First-principles data

According to r²SCAN, Cu at the W Σ3 (111) symmetric tilt GB with [1-10] tilt axis (bcc) (most stable site, one solute atom per 0.70 nm²) has a minimum Cu-W distance from the solute of 2.30 angstrom, a Cu solute charge from Bader analysis of -0.59 e and a V_Voronoi of the Cu solute of 13.7 Å^3.
At the binary-encounter-Bethe (BEB) theory on G0W0 levels//ωB97X-D3(BJ) level, gaseous Pt(CO)2(thf) (name: dicarbonyl(tetrahydrofuran)platinum) (remark: not checked against measurements) shows a peak electron-impact total ionization cross section (TICS) of 26.2 Å² and an electron energy at the ionization cross section maximum of 80 eV.
According to PBEsol ΔSCF on r2SCAN+rVV10 geometries, a C atom (in a molecule with no bond to the surface; bonded to 2 O and C) of intact adsorbed acetic acid on α-quartz SiO2(0001) with 9.7 geminal silanols per nm² (coverage 0.70 per nm²) (remark: its lab check passed, but had no case like this; less sure, as electrons probably drifted into a level that the hole pulls down) has an EB(C 1s) (adsorbate-free surface E_vac = 0, calibrated to one experimental line) of 295.44 eV.
At the r2SCAN+rVV10 level, a gain peak (mostly the antisymmetric C-H stretch of CH3 bonded to C; the lower in wavenumber of 2 such) in the infrared difference spectrum (after less before, reacting groups only, field normal to the surface, 20 cm-1 line width) of the step Ru(dmbd)(CO)3 → Ru(dmbd)(CO)2* + CO* (dmbd = 2,3-dimethylbutadiene) on bare Mo(110) (1.1 nm² cell) (remark: such values missed their lab check in r2SCAN+rVV10; the product may have lower forms) shows a harm. freq. of 3050 cm^-1.
At the harmonic transition-state theory on r2SCAN+rVV10//rev-vdW-DF2 level, conversion of surface-bound cyclo[C(CH₃)(O)CHCCHCH] to cyclo[C(CH₃)(O)CHCCCH] by O adatoms, with OH* as co-product, on Rh(100) (remark: the same calculation in rev-vdW-DF2 missed its lab check on barriers) shows a common logarithm of the rate constant of the forward reaction in s⁻¹ per site, at 200 °C and unit coverages of 0.3, a common logarithm of the rate constant of the forward reaction in s⁻¹ per site, at 300 °C and unit coverages of 2.4, a common logarithm of the rate constant of the forward reaction in s⁻¹ per site, at 400 °C and unit coverages of 4.0 and a log10 of the backward rate constant in site⁻¹ s⁻¹ at 300 °C and unit coverages of 3.5.
According to PBEsol, Zn and Hf co-doped wurtzite AlN (8.33% and 8.33% of cation sites, respectively) ((0001) film at +3% biaxial strain, one quasi-random Al40Zn4Hf4N48 cell, uniform polarization reversal through the layered hexagonal structure) (remark: the same calculation in r2SCAN+rVV10 missed its lab check; real films switch at far lower fields) has an ideal coercive field from the steepest point of the switching energy profile, forward of 15.6 MV/cm and an intrinsic switching field from the maximum slope of the energy path, backward of 15.9 MV/cm.
At the PBEsol on HSE06 geometries level, the Ir interstitial (Irᵢ) in beta-silicon nitride (space group P6₃/m) (charge +1, spin 1, about S6 symmetry, nucleus: Ir with 6 N at 2.46 Å and 6 Si at 2.81 Å, part of the defect and with the most spin) (remark: transition-metal guests' couplings missed their lab check; the orbital term is left out, and may be large; the isotropic part lacks core polarization) shows an anisotropic ¹⁹³Ir hyperfine constant b (A∥ = a + 2b) of -7.80 MHz.
According to HISS, a C vacancy with added 2 H near the interface of SiO2 on the polar faces of 4H-SiC (3.8 Å into the 4H-SiC from interface 1, the Si face, (0001), of 4H-SiC against SiO2) (remark: one site in one model; not checked against measurements) has a passivation energy gain relative to 2 free H atoms (positive = bound), for charge +2 both with and without the added atoms of 5.02 eV, a passivation energy gain relative to 2 free H atoms (positive = bound), for charge +1 both with and without the added atoms of 5.03 eV, a passivation energy gain relative to 2 free H atoms (positive = bound), for charge 0 both with and without the added atoms of 5.11 eV, a passivation energy gain relative to 2 free H atoms (positive = bound), for charge -1 both with and without the added atoms of 4.74 eV, a passivation energy gain relative to 2 free H atoms (positive = bound), for charge -2 both with and without the added atoms of 4.36 eV and a binding energy (positive if bound) relative to 2 free H atoms (Fermi level at the VBM of 4H-SiC) of 5.02 eV.
According to HSE06 ΔSCF on r2SCAN geometries, an In atom (with a share of the trapped electrons; neighbours O at 2.10, 2.16, 2.25 and 2.35 Å; nearest metal In at 2.94 Å; 1.9 Å from the defect) at an O vacancy with one H 2.4 Å away (charge -1; as H on metal; the missing O was bonded to 1 In, 1 Ga and 2 Zn; the metals nearest to the vacant site are In at 1.7 Å, In at 1.9 Å, Ga at 2.5 Å, In at 2.5 Å and In at 3.4 Å) in a-In–Ga–Zn–O with cation ratio In:Ga:Zn = 3:2:1 (remark: not checked against measurements; a learned potential made the glass; it may ionize in a larger cell; metals trap two of the electrons, and in HSE06 such forms are almost never as stable as charge +1; without the cell's charged background, about 0.2 eV higher per unit of positive charge) has an In 3d chemical shift in binding energy, referenced to the average of all In sites in the defect-free film of -0.76 eV.
At the r2SCAN ΔSCF on r2SCAN+rVV10 geometries level, a surface O atom (bonded to 2 Al, and to Si of the adsorbate; 0.3 Å above the adsorbate-free surface's top heavy atom) beside intact adsorbed SiH3Cl on pristine α-Al₂O₃(0001) (coverage 0.73 per nm²) (remark: its lab check passed, but had no case like this; partly dissociated, with a bond stretched by over 18%; at best metastable, as a reacted form is lower; a bond of the surface opens) shows an EB(O 1s) (adsorbate-free surface E_vac = 0, calibrated to one experimental line) of 537.38 eV, a XPS chemical shift of O 1s from the substrate component of 2.04 eV, an initial-state part of BE(O 1s) − BE(substrate O 1s) of 1.87 eV and a final-state contribution to the O 1s core-level shift relative to the substrate peak of 0.17 eV.
According to PBEsol, N diffusion along the Σ17 (410)[001] symmetric tilt grain boundary in fcc Cu (remark: the same calculation in r2SCAN missed its lab check) has a ΔE_seg (reference: most stable solute site in bulk Cu, negative = segregation favored) of -1.02 eV.
At the ωB97M-V/SMD//B3LYP-D4 with no outer waters level, Ce(C₆H₆O₇)(H₂O)₆⁺ (aq) (capped square antiprismatic, doublet, ligand bound by 1 alcohol OH and 2 carboxyl O, protonated at carboxyl O and coordinated alcohol O; ligand, in any protonation state: citrate) shows an E_HOMO of -8.766 eV, an energy of the lowest unoccupied molecular orbital (which may be diffuse) of 0.356 eV, a ΔG_solv (implicit solvent) of -525.5 kJ mol⁻¹ and a μ about the COM of 23.26 D.
At the HSE06 level, an O vacancy near an interface of the ZrO₂/SiO₂/Si(001) stack (0.8 Å into the amorphous SiO2 from interface 3, the second interface of SiO2 with ZrO2, at a site bonded to 1 Si + 2 Zr) (remark: one site in one model; one charge is only metastable; a nearby site is lower; a lower state of another sort isn't counted; this method missed its lab check; includes rebonding) shows a defect level for the vertical transition from charge -1 to 0, measured from the silicon valence band edge of 0.10 eV, a reorganisation energy released in charge state 0 after vertical charge transition from -1 of 1.26 eV and a total mass-weighted displacement, 0/-1 of 6.8 amu^½ Å.
According to harmonic transition-state theory on optB88-vdW//rev-vdW-DF2, the reaction Cu(hfac)(cod)* → Cu(cyclo[CCH2CH2CHCHCH2CH2CH])(hfac)* + H* on Al-terminated θ-CuAl2(001) precovered with 21.9 Cu per nm² (1.83 nm² cell, cod: 1,5-cyclooctadiene, hfac: hexafluoroacetylacetonate) (remark: the same calculation in rev-vdW-DF2 missed its lab check on clean surfaces' barriers; the surface itself rearranges; counts from the reactant's rearranged layer; the layer is metastable; may be too fast, as any rise to the separated fragments isn't counted) has a log10 γ at 300 °C, γ = reaction probability per gas-surface collision of 0.0.
At the one-shot HSE06 on r2SCAN+rVV10 orbitals and geometries level, a free-standing La₂O₃ (0001) thin film of 4 cation layers (hexagonal, P-3m1) (indexed on a 3.9 × 3.9 × 6.1 Å cell, 2×2 cell, with 1 H2O taken up on each face per 53 Å² cell) (remark: not checked against measurements; it may have no barrier to the lower form; only metastable) shows a ΔE with bulk hexagonal (P-3m1) and free H₂O at 0 K as references of 197.4 meV per cation.
According to r²SCAN, cubic boron phosphide (BP) (space group F-43m) (in tension along [100], other stresses relaxed) (remark: on a k-mesh that may miss the band edges) has a theoretical band gap at 12.5% tensile strain of 0.54 eV, a theoretical band gap at 15% tensile strain of 0.40 eV, a theoretical band gap at 17.5% tensile strain of 0.27 eV, a theoretical band gap at 20% tensile strain of 0.16 eV, a theoretical band gap at 22.5% tensile strain of 0.06 eV and a theoretical band gap at 25% tensile strain of 0.00 eV.
At the LDA level, the 8-formula-unit perovskite SrZrO₃ cell containing 1 Ca in place of Zr and 1 vacant O site (lowest arrangement found, stress-free, space group P1, pseudocubic axes a ≤ b ≤ c) (remark: the same calculation in PBEsol on the r2SCAN+rVV10 structure missed its lab check) shows an aa component of the electronic dielectric tensor of 4.50, an ε^∞_bb of 4.44 and a high-frequency dielectric constant along c of 4.49.
At the ωB97M-V/C-PCM//B3LYP-D4 level, the aqueous cleavage of the Si-O bond of Si(OH)3-OAs(OH)2 (a cluster model of arsenic-doped oxide) by HO2⁻ (keeping its O-O bond) (3 further explicit waters, etchant at 1 mol/L, associative path) (remark: this method missed its lab check) shows a ΔG‡(25 °C, largest rise from reactants or any earlier minimum) of 40.6 kJ mol⁻¹ and a log10 of the Eyring rate constant per bond (s⁻¹) at 25 °C and 1 M etchant of 5.7.
According to r²SCAN, an additional bismuth atom in the amorphous W₃₉Si₂₃N₃₈ matrix (relaxed from the largest voids, mean over sites) (remark: this method missed its lab check; a learned potential made the glass; the glass settled further at some sites; single hops understate the barrier to diffusion) has a lowest hopping barrier (single jump) of 1.92 eV.
According to TASK on r2SCAN+rVV10 geometries, 2H-MoSe₂ (P63/mmc) with a substitutional Te_Se density of 3.2×10²⁰ cm⁻³ (1% of the Se sublattice) (bulk layered crystal, periodic array of neutral dopants, at the undoped r2SCAN+rVV10 lattice, no spin-orbit coupling) (remark: not checked against measurements) has a number of mobile carriers per dopant in the bands of the host of 0.00.
At the HSE06-D3//r2SCAN+rVV10 level, Ru(EtCp)2 adsorbed on fluorinated bixbyite In2O3(111), with 3.4 bridging F per nm² (coverage 0.56 per nm², intact) (remark: not checked against measurements) shows an Ead (negative values indicate attraction to the surface) of -1.43 eV.
At the HSE06 on r2SCAN geometries level, an In atom (with a share of the trapped electrons; neighbours O at 2.10, 2.18, 2.21 and 2.39 Å; nearest metal In at 2.92 Å; 1.88 Å from the defect) at an O vacancy (charge 0; the missing O was bonded to 4 In; nearest metals In at 1.9 Å, In at 2.2 Å, In at 2.3 Å, In at 2.7 Å and In at 3.9 Å) in a-In–Ga–Zn–O with cation ratio In:Ga:Zn = 4:1:1 (remark: such values missed their lab check, which had only other elements; a learned potential made the glass; the sign means little, as η is near 1) shows a ¹¹⁵In quadrupolar coupling constant C_Q of 180 MHz and an asymmetry ηQ of the quadrupole coupling tensor of 0.98.
At the PBEsol level, Na+Al co-substituted ZnO in the zinc blende structure (cation site fractions: Na 25%, Al 25%) (stress-free, one quasi-random Zn24Na12Al12O48 cell) (remark: not checked against measurements) shows a relative energy (wurtzite phase = 0) of 27.7 meV per formula unit.
According to LAK ΔSCF on r2SCAN geometries, an N atom (bonded to 6 Ta at 2.17 to 2.30 Å; 3.1 Å from the defect's centre; 2.2 Å into the electrode from the electrode's other outer plane) at an N vacancy (4.4 Å into the electrode from the electrode's outer plane) in a stack of TaN(001)/a-HfO₂/TaN(001) stack with 4.8 extra O atoms per nm² (remark: atoms' shifts narrowly missed their lab check; one small model of the interface; the stack has a lower, rebuilt form) has a N 1s CEBE (zero at EF, scale calibrated to one measured line) of 398.03 eV and a shift in the nitrogen 1s binding energy from its average in the interior of the electrode in the structure without the defect of 0.06 eV.